Simulation summary

BiTe3Y [R3m, No. 160], sheet, number of layers: 1 / HSE06@PBE / theoretical smallest direct gap 1.843 eV